According to transition-state theory on HSE06-D3(BJ)//r2SCAN+rVV10, MoCl5 adsorbed on a full inhibitor layer of benzotriazole (bound by benzotriazole + OH* → C6H4N3* + H2O; 2.1 per nm²) on a-SiO2 slab with 4.1 surface OH per nm² (in-plane cell area 1.45 nm², pressure of the gas 10 Pa) (remark: not checked against measurements; one patch of a glass that a learned potential made; the slab has a lower form; with estimated vibrations) has a log₁₀ of the equilibrium fractional surface coverage of the undissociated molecule at 400 °C, reactions excluded of -5.8.
According to transition-state theory on r2SCAN+rVV10, methoxo(methyl)bis(methylcyclopentadienyl)hafnium adsorbed on non-crystalline Si3N4 with 4.3 surface NH2 and 4.3 surface NH per square nanometer (in-plane cell area 1.16 nm², pressure of the gas 10 Pa) (remark: not checked against measurements; one patch of a glass that a learned potential made; the slab has a lower form) has a log₁₀ of the equilibrium fractional surface coverage of the undissociated molecule at 250 °C, reactions excluded of -6.6.
According to transition-state theory on r2SCAN+rVV10, Mo(CO)6 adsorbed on a full inhibitor layer of trimethylamine (bound by NMe3 → C3H8N* + ½ H2; 3.4 per nm²), less one molecule per cell, on clean W(110) (in-plane cell area 1.48 nm², pressure of the gas 10 Pa) (remark: not checked against measurements; with estimated vibrations) has a log₁₀ of the equilibrium fractional surface coverage of the undissociated molecule at 250 °C, reactions excluded of -8.9.